Calculated properties

Task: estimate the r2SCAN result for orthorhombic LaThBeSi3 (space group C2221).
Answer: room-temperature resistivity 31.1 uOhm cm

Q: What does r2SCAN+rVV10 give for tetragonal Ba2Bi (space group I4/mmm)?
A: The largest site-resolved magnetic moment is 0.08 μ_B, the μ_0M is 0.07 T and the modulus of the electron spin polarization P(E_F) is 44 %.

Q: What does r2SCAN give for TlSe-type TlInS2 (space group I4/mcm)?
A: The m_e* is 0.41 m_e.

Q: What does rev-vdW-DF2 give for tetragonal Ba3HgTe2F4 (space group I-4m2)?
A: The mean atomic volume is 25.7 Å^3/atom.

Task: estimate the r2SCAN result for rhombohedral PbHfO3 (space group R3c).
Answer: high-frequency dielectric constant 5.42, frequency of the softest optical mode at the Brillouin-zone center 52 cm⁻¹, highest Γ-point phonon frequency including LO–TO splitting 807 cm⁻¹ and mean infrared-active phonon frequency 81 cm⁻¹

Q: What does r2SCAN+rVV10 give for MgSiF6 (space group Imma) (remark: without LO-TO splitting)?
A: The highest phonon wavenumber at q = 0 (without LO–TO splitting) is 832 cm⁻¹.

Task: estimate the r2SCAN result for matlockite-type SrBrF.
Answer: mean atomic volume 22.0 Å^3/atom

Task: estimate the r2SCAN+rVV10 result for orthorhombic TiO(SeO4) (space group P212121).
Answer: mean atomic volume 13.9 Å^3/atom

Task: estimate the r2SCAN result for orthorhombic Na2WO4 (space group Fddd).
Answer: high-frequency dielectric constant 2.57, frequency of the softest optical mode at the Brillouin-zone center -3 cm⁻¹ and highest Γ-point phonon frequency including LO–TO splitting 950 cm⁻¹

Q: What does r2SCAN give for rhombohedral NbB2 (space group R-3m)?
A: The calculated density is 6.42 g/cm^3, the decomposition energy (negative if stable) is 71 meV/atom, the energy of cohesion is 6.95 eV per atom and the D(E_F) is 0.11 per eV per atom.
When NbB2 (P6/mmm) is measured, the cohesive energy is 480.3 kcal/mol (derived from formation enthalpy at 298 K). When NbB2 (hexagonal, P6/mmm) is measured, the density is 6.97 g/cm³.

Task: estimate the linear response in r2SCAN result for rhombohedral Pb4AsSe3 (space group R-3m).
Answer: electron-phonon coupling parameter λ_el-ph 0.97

Task: estimate the HSE06+D3 result for 1T-SnSe2 (space group P-3m1).
Answer: computed smallest direct band-gap energy E_g,dir 1.84 eV, calculated density 6.21 g/cm^3 and decomposition energy (negative if stable) -64 meV/atom
In experiments on SnSe2 (P-3m1), the smallest direct gap is 1.62 eV (CdI2 type (C6), direct transition, optical absorption) and the density is 6.01 g/cm³ (trigonal).

Task: estimate the r2SCAN result for orthorhombic VMo11 (space group Immm).
Answer: mean atomic volume 15.4 Å^3/atom

Q: What does PBEsol give for BaNbO2N (space group Pmc21)?
A: The formation enthalpy is -2.38 eV per atom.

Q: What does HSE06 give for rhombohedral BiCuTe2 (space group R-3m)?
A: The net magnetic moment μ is 0.00 Bohr magnetons per atom.

Task: estimate the r2SCAN result for monoclinic ordered Ta0.5Nb0.5OCl2 (space group Cm).
Answer: high-frequency dielectric constant 4.93